Ti2ZrS6 (space group P-31m) | r2SCAN meta-GGA | crystal density 3.26 g/cm³ | decomposition energy ΔE_d (compound minus competing phases) 17 meV per atom | cohesion energy 5.22 eV per atom
HfMgH4 (space group R-3m) | DFT (PBEsol) | crystal density 6.71 g/cm³ | density of states at the Fermi level 0.12 per eV per atom
In2Nb3ScC2 (space group P3m1) | r2SCAN meta-GGA | crystal density 7.36 g/cm³ | decomposition energy ΔE_d (compound minus competing phases) 10 meV per atom | cohesion energy 6.01 eV per atom | density of states at the Fermi level 0.24 per eV per atom
CuNa3OTe (space group I4mm) | r2SCAN meta-GGA | crystal density 3.21 g/cm³ | decomposition energy ΔE_d (compound minus competing phases) 118 meV per atom | cohesion energy 3.04 eV per atom
CsRb2KW2O8 (space group P-3m1) | r2SCAN meta-GGA | crystal density 4.75 g/cm³ | cohesion energy 5.35 eV per atom
SnSr2 (space group Pnma) | r²SCAN+rVV10 | crystal density 4.33 g/cm³ | decomposition energy ΔE_d (compound minus competing phases) -68 meV per atom | cohesion energy 3.22 eV per atom; vs experiment: density = 4.29 g/cm³ (NiSiTi type, X-ray diffraction)
wurtzite TlP | HSE06 hybrid DFT | crystal density 7.15 g/cm³
L10 ZnPd (space group P4/mmm) | r²SCAN+rVV10 | crystal density 10.38 g/cm³ | decomposition energy ΔE_d (compound minus competing phases) -71 meV per atom | cohesion energy 3.66 eV per atom | density of states at the Fermi level 0.20 per eV per atom
CaSiH6 (space group R-3m) | r²SCAN+rVV10 | crystal density 1.81 g/cm³ | decomposition energy ΔE_d (compound minus competing phases) 6 meV per atom | cohesion energy 2.89 eV per atom
rambergite (MnS) | r2SCAN meta-GGA | crystal density 3.38 g/cm³ | decomposition energy ΔE_d (compound minus competing phases) -96 meV per atom | cohesion energy 4.21 eV per atom; vs experiment: density = 3.248 g/cm³ (wurtzite); MnS (Fm-3m): cohesive energy = 773.7 kJ/mol (enthalpy of atomisation at 298 K)
LiBr3·2H2O (space group P1) | r²SCAN+rVV10 | crystal density 2.82 g/cm³ | cohesion energy 3.09 eV per atom
hexagonal ZnTe (space group P63mc) | DFT-LDA | crystal density 5.95 g/cm³; vs experiment: ZnTe (zincblende, F-43m): density = 5.6 g/cm³ (300 K)
CaBC5 (space group Amm2) | r2SCAN meta-GGA | crystal density 2.43 g/cm³ | decomposition energy ΔE_d (compound minus competing phases) -5 meV per atom | cohesion energy 6.84 eV per atom | density of states at the Fermi level 0.21 per eV per atom
LaSi2 (space group P6/mmm) | r2SCAN meta-GGA | crystal density 4.98 g/cm³ | decomposition energy ΔE_d (compound minus competing phases) 33 meV per atom | cohesion energy 5.09 eV per atom | density of states at the Fermi level 0.69 per eV per atom; vs experiment: LaSi2 (tetragonal, I41/amd): density = 5.14 g/cm³ (theoretical density)
Bi2Sn5Y3 (space group Cmmm) | r²SCAN+rVV10 | crystal density 7.90 g/cm³ | decomposition energy ΔE_d (compound minus competing phases) 93 meV per atom | cohesion energy 4.12 eV per atom | density of states at the Fermi level 0.42 per eV per atom
anti-Ruddlesden–Popper Ca4As2O | r²SCAN+rVV10 | crystal density 3.46 g/cm³ | cohesion energy 4.53 eV per atom